Calculated properties

Formula & Space group & System & Theory & Remark & Result \\
\hline
Ru$_6$Ti$_5$As(001) surface & Immm & 19.3 Å thick film & DFT (PBEsol) & - & density of electronic states g(E) within roughly 0.2 eV on either side of the Fermi level 0.504 states/eV per atom \\
CuSc$_3$Mg$_2$(110) surface & P4/mmm & 9.2 Å thick film & OFR2 & - & density of electronic states g(E) within roughly 0.2 eV on either side of the Fermi level 1.141 states/eV per atom \\
CuAg$_5$(010) surface & Amm2 & 7.0 Å thick film & DFT (PBEsol) & - & density of electronic states g(E) within roughly 0.2 eV on either side of the Fermi level 0.315 states/eV per atom \\
Ga$_2$CaSr$_2$Ge$_2$(010) surface & Immm & 11.6 Å thick film & r2SCAN+SOC & - & density of electronic states g(E) within roughly 0.2 eV on either side of the Fermi level 0.329 states/eV per atom \\
Sn$_3$AgNi$_3$(010) surface & Cm & 6.1 Å thick film & HISS & - & density of electronic states g(E) within roughly 0.2 eV on either side of the Fermi level 0.351 states/eV per atom \\
InCaN(110) surface & P4/nmm & 10.2 Å thick film & DFT (PBEsol) & doubtful & density of electronic states g(E) within roughly 0.2 eV on either side of the Fermi level 0.175 states/eV per atom \\
Ir$_2$Sc$_4$Si(11$\bar{2}$0) surface & R$\bar{3}$m & 11.3 Å thick film & vdW-DF-cx & - & density of electronic states g(E) within roughly 0.2 eV on either side of the Fermi level 0.649 states/eV per atom \\
Ta4CoSi & P4/mcc & (101) surface, 7.7 Å film & HISS & - & density of electronic states g(E) within roughly 0.2 eV on either side of the Fermi level 0.541 states/eV per atom \\
Sr2Ca2Mg & I4/mmm & - & rMGGAC & - & density of electronic states g(E) within roughly 0.2 eV on either side of the Fermi level 0.892 states/eV per atom \\
FeB-type ZrGe & - & - & HSEsol & - & density of electronic states g(E) within roughly 0.2 eV on either side of the Fermi level 0.182 states/eV per atom \\
Sn$_3$Si$_6$C & Imm2 & - & MGGAC & - & density of electronic states g(E) within roughly 0.2 eV on either side of the Fermi level 0.128 states/eV per atom \\
Au$_2$V$_3$(110) surface & I4/mmm & 4.3 Å thick film & hybrid DFT (HSE06) & - & density of electronic states g(E) within roughly 0.2 eV on either side of the Fermi level 0.579 states/eV per atom \\
MnV$_{10}$(001) surface & C2/m & 9.7 Å thick film & hybrid DFT (HSE06) & - & density of electronic states g(E) within roughly 0.2 eV on either side of the Fermi level 0.892 states/eV per atom \\
GaCuSrN(100) surface & P4/nmm & 7.5 Å thick film & r2SCAN+SOC & doubtful & density of electronic states g(E) within roughly 0.2 eV on either side of the Fermi level 0.246 states/eV per atom \\
Fe2CoNi3 & Cmmm & (010) surface, 20.9 Å film & DFT (LDA) & - & density of electronic states g(E) within roughly 0.2 eV on either side of the Fermi level 0.872 states/eV per atom; spin polarisation in the vicinity of the Fermi level -61.16 %; maximum local spin moment 2.902 μ_B \\
MnPtCuAl & F-43m & - & PBEsol+SOC & - & density of electronic states g(E) within roughly 0.2 eV on either side of the Fermi level 0.481 states/eV per atom; maximum local spin moment 3.413 μ_B; maximum absolute m$_{orb}$ over all atomic sites 0.028 μ_B \\
Ga$_3$Nb$_5$(101) surface & I4/mcm & 4.5 Å thick film & BEEF-vdW & - & density of electronic states g(E) within roughly 0.2 eV on either side of the Fermi level 0.836 states/eV per atom \\
AgCoHf$_4$(110) surface & P4/mmm & 8.9 Å thick film & DFT (PBEsol) & - & density of electronic states g(E) within roughly 0.2 eV on either side of the Fermi level 0.866 states/eV per atom; maximum local spin moment 0.000 μ_B \\
Nb$_7$S$_{12}$ & C2/m & sheet, 1 monolayer & vdW-DF3-opt2 & - & density of electronic states g(E) within roughly 0.2 eV on either side of the Fermi level 0.568 states/eV per atom \\
PtNi(11$\bar{2}$0) surface & P3m1 & 6.7 Å thick film & DFT (r2SCAN) & - & density of electronic states g(E) within roughly 0.2 eV on either side of the Fermi level 0.695 states/eV per atom; spin polarisation in the vicinity of the Fermi level -42.45 %; maximum local spin moment 1.255 μ_B \\
fcc Ir(311) surface & - & 3.5 Å thick film & HSE03 & - & density of electronic states g(E) within roughly 0.2 eV on either side of the Fermi level 1.149 states/eV per atom \\
Pt$_2$YBaP$_2$(11$\bar{2}$0) surface & P$\bar{3}$m1 & 4.1 Å thick film & HSE12s & doubtful & density of electronic states g(E) within roughly 0.2 eV on either side of the Fermi level 0.349 states/eV per atom \\
FeSc$_2$C$_2$ & C2/m & - & DFT (PBEsol) & - & density of electronic states g(E) within roughly 0.2 eV on either side of the Fermi level 0.581 states/eV per atom; spin polarisation in the vicinity of the Fermi level 15.28 %; G$_H$ 74.74 GPa; VRH Young's modulus 191.0 GPa; maximum local spin moment 0.509 μ_B; VRH Poisson's ratio 0.278 \\
In$_5$N$_3$As$_2$ & R$\bar{3}$m & - & DFT (r2SCAN) & - & density of electronic states g(E) within roughly 0.2 eV on either side of the Fermi level 0.241 states/eV per atom \\
NiFe$_2$Te$_2$ & Ibam & - & r2SCAN+rVV10 & - & density of electronic states g(E) within roughly 0.2 eV on either side of the Fermi level 0.625 states/eV per atom; spin polarisation in the vicinity of the Fermi level -32.10 %; maximum local spin moment 3.133 μ_B \\
ZnNiHfMg(110) surface & F$\bar{4}$3m & 4.4 Å thick film & hybrid DFT (HSE06) & doubtful & density of electronic states g(E) within roughly 0.2 eV on either side of the Fermi level 0.586 states/eV per atom \\
Ga$_4$Rh$_2$IrSr(10$\bar{1}$0) surface & R$\bar{3}$m & 6.1 Å thick film & hybrid DFT (HSE06) & - & density of electronic states g(E) within roughly 0.2 eV on either side of the Fermi level 0.418 states/eV per atom \\
In$_6$P$_2$As$_3$Sb(110) surface & P2/m & 10.3 Å thick film & DFT (LDA) & - & density of electronic states g(E) within roughly 0.2 eV on either side of the Fermi level 0.279 states/eV per atom \\
AuCaBa$_2$ & R3m & - & HISS & - & density of electronic states g(E) within roughly 0.2 eV on either side of the Fermi level 1.050 states/eV per atom; average electron speed at the Fermi level 2.588 10⁵ m/s \\
UPb2 & Cmmm & (100) surface, 9.0 Å film & DFT (LDA) & - & density of electronic states g(E) within roughly 0.2 eV on either side of the Fermi level 1.987 states/eV per atom; spin polarisation in the vicinity of the Fermi level 7.20 %; maximum local spin moment 0.740 μ_B \\
SrAgBi & R-3m & (11-20) surface, 10.0 Å film & optPBE-vdW & - & density of electronic states g(E) within roughly 0.2 eV on either side of the Fermi level 0.257 states/eV per atom \\
PdK$_4$As$_2$(0001) surface & R$\bar{3}$m & 9.2 Å thick film & DFT (PBEsol) & - & density of electronic states g(E) within roughly 0.2 eV on either side of the Fermi level 0.714 states/eV per atom \\